Simulation summary

Formula & System & Theory & Remark & Result \\
\hline
Al(CH$_{3}$)$_{2}$_ads on molybdenum (110) & - & rev-vdW-DF2 & some starts fell apart, so it may be short-lived & net Bader charge on the adsorbate 0.14 e; work function change on adsorption (one adsorbate per 1.12 nm²) -0.24 eV; highest harmonic wavenumber of the adsorbate 3028 cm-1 \\
MoO$_{2}$Cl$_{2}$ on the Ti-ended clean TiN(111) slab & coverage 1.08 per nm², intact & r2SCAN+rVV10 & partly dissociated, with a bond stretched by over 18%; the slab's magnetism is unchecked; the slab's magnetism is probably much exaggerated; at best metastable, as a reacted form is lower in r2SCAN+rVV10 & net Bader charge on the adsorbate -3.12 e; work function change on adsorption 0.23 eV; magnitude of the adsorbate's Hirshfeld spin moment 0.80 μB \\
Rh(cod)Cp adsorbed on Rh(111) precovered with 1.3 (Cp) per nm² & 1.57 nm² cell, cod: 1,5-cyclooctadiene & rev-vdW-DF2 & - & net Bader charge on the adsorbate 0.00 e; work function change on adsorption -0.79 eV; highest harmonic wavenumber of the adsorbate 3112 cm-1 \\
CHCC/Al$_{3}$Sc(111) with mixed Al/Sc termination & - & rev-vdW-DF2 & - & net Bader charge on the adsorbate -2.32 e; work function change on adsorption (one adsorbate per 1.16 nm²) -0.01 eV; highest harmonic wavenumber of the adsorbate 3052 cm-1 \\
BuSH adsorbed on bare RuO2(110) & coverage 0.85 per nm², intact & r2SCAN+rVV10 & the slab's magnetism is unchecked; the slab's magnetism is probably much exaggerated; at best metastable, as a reacted form is lower in r2SCAN+rVV10 & net Bader charge on the adsorbate 0.30 e; work function change on adsorption -1.03 eV; magnitude of the adsorbate's Hirshfeld spin moment 0.00 μB \\
Si$_{2}$H$_{6}$ adsorbed on an amorphous Al$_{2}$O$_{3}$ surface carrying 7.2 F per nm² & coverage 0.90 per nm², intact & r2SCAN+rVV10 & one small patch, and a learned potential made the glass; the surface is metastable, as it has a lower form; some Bader basins are ill defined & net Bader charge on the adsorbate 0.05 e \\
Ru(CH$_{3}$)Cl(CO)$_{3}$_ads on ruthenium (0001) & - & rev-vdW-DF2 & - & net Bader charge on the adsorbate -1.05 e; work function change on adsorption (one adsorbate per 1.02 nm²) 0.42 eV; highest harmonic wavenumber of the adsorbate 3068 cm-1 \\
hexafluoroacetylacetone (enol) adsorbed on hydroxylated bixbyite Y2O3(111), with 3.1 bridging OH per nm² & coverage 0.52 per nm², intact & r2SCAN+rVV10 & at best metastable, as a reacted form is lower in r2SCAN+rVV10 & net Bader charge on the adsorbate -0.42 e; vacuum level shift on adsorption 0.60 eV \\
acetylacetone (enol) adsorbed on Si(100)-(2×1), with one OH and one H on each dimer, and every OH on the same side of the row & coverage 0.85 per nm², intact & r2SCAN+rVV10 & at best metastable, as a reacted form is lower in r2SCAN+rVV10 & net Bader charge on the adsorbate 0.03 e; vacuum level shift on adsorption -0.52 eV \\
EtCOOH adsorbed on hydroxylated monoclinic HfO2(-111), with 2.3 terminal OH and 2.3 bridging OH per nm² & coverage 0.76 per nm², intact & r2SCAN+rVV10 & at best metastable, as a reacted form is lower in r2SCAN+rVV10 & net Bader charge on the adsorbate -0.03 e; vacuum level shift on adsorption -0.39 eV \\
H(ads) on NiSi(111) with mixed Ni–Si termination and 13.0 Si(ads) per nm² already present & 1.16 nm² cell & rev-vdW-DF2 & - & net Bader charge on the adsorbate -0.63 e; work function change on adsorption -0.05 eV; highest harmonic wavenumber of the adsorbate 2027 cm-1 \\
CH$_{3}$C(CH)NCCH$_{2}$ on Si-terminated CoSi$_{2}$(111) & - & rev-vdW-DF2 & - & net Bader charge on the adsorbate -2.07 e; work function change on adsorption (one adsorbate per 1.12 nm²) -0.90 eV; highest harmonic wavenumber of the adsorbate 3041 cm-1 \\
HI adsorbed on Si0.5Ge0.5(100)-(2×1), with one H on each dimer atom & coverage 0.82 per nm², intact & r2SCAN+rVV10 & one random arrangement of the alloy & net Bader charge on the adsorbate -0.01 e; vacuum level shift on adsorption 0.11 eV \\
CH3O adsorbed on Co(0001) & - & rev-vdW-DF2 & - & net Bader charge on the adsorbate -0.54 e; work function change on adsorption (one adsorbate per 0.85 nm²) -0.64 eV; highest harmonic wavenumber of the adsorbate 3011 cm-1 \\
Ir(acac)3 adsorbed on Ir(111) precovered with 1.2 acac per nm² & 1.61 nm² cell, acac: acetylacetonate & rev-vdW-DF2 & - & net Bader charge on the adsorbate -0.52 e; work function change on adsorption -1.01 eV; highest harmonic wavenumber of the adsorbate 3174 cm-1 \\
CH$_{3}$CC_ads on copper (111) & - & rev-vdW-DF2 & - & net Bader charge on the adsorbate -0.42 e; work function change on adsorption (one adsorbate per 0.9 nm²) -0.81 eV; highest harmonic wavenumber of the adsorbate 2996 cm-1 \\
ring fragment cyclo[CCCHCHCHCH] adsorbed on the Al-terminated Al$_{3}$Ti(110) facet & - & rev-vdW-DF2 & - & net Bader charge on the adsorbate -1.60 e; work function change on adsorption (one adsorbate per 1.4 nm²) -0.18 eV; highest harmonic wavenumber of the adsorbate 3084 cm-1 \\
SiH$_{3}$SiH$_{2}$SiH$_{2}$(ads) on the mixed Sc–Si termination of ScSi(010) (unit cell edges c < a < b) & - & rev-vdW-DF2 & the program warned about an electronic state & net Bader charge on the adsorbate -1.48 e; work function change on adsorption (one adsorbate per 1.16 nm²) 1.36 eV; highest harmonic wavenumber of the adsorbate 2111 cm-1 \\
SiMe3(OEt) adsorbed on amorphous SiO2 with 4.1 F per nm² & coverage 0.69 per nm², intact & r2SCAN+rVV10 & one small patch, and a learned potential made the glass; the surface is metastable, as it has a lower form & net Bader charge on the adsorbate 0.04 e; vacuum level shift on adsorption -0.22 eV \\
ring fragment cyclo[CCHCHCHCH] adsorbed on the Si-terminated Mo$_{5}$Si$_{3}$(110) facet & - & rev-vdW-DF2 & - & net Bader charge on the adsorbate -1.38 e; work function change on adsorption (one adsorbate per 1.01 nm²) -0.54 eV; highest harmonic wavenumber of the adsorbate 3132 cm-1 \\
RuH2(PF3) adsorbed on Al-terminated RuAl(100) & - & rev-vdW-DF2 & - & net Bader charge on the adsorbate -2.08 e; work function change on adsorption (one adsorbate per 1.07 nm²) 1.30 eV; highest harmonic wavenumber of the adsorbate 1686 cm-1 \\
OH adsorbed on tetragonal MoSi$_{2}$(110) with mixed Mo/Si termination & - & rev-vdW-DF2 & - & net Bader charge on the adsorbate -0.80 e; work function change on adsorption (one adsorbate per 1.25 nm²) -0.08 eV; highest harmonic wavenumber of the adsorbate 3504 cm-1 \\
SiHN(CH$_{3}$)$_{2}$ on Si-terminated tetragonal WSi$_{2}$(112) & - & rev-vdW-DF2 & the surface itself rearranges & net Bader charge on the adsorbate -0.42 e; work function change on adsorption (one adsorbate per 1.24 nm²) -0.75 eV; highest harmonic wavenumber of the adsorbate 3018 cm-1 \\
cyclo[CCHCHCHCH] on the Ni termination of δ-Ni$_{2}$Si(100) (cell axes b < a < c) & - & rev-vdW-DF2 & - & net Bader charge on the adsorbate -0.43 e; work function change on adsorption (one adsorbate per 1.05 nm²) -0.53 eV; highest harmonic wavenumber of the adsorbate 3142 cm-1 \\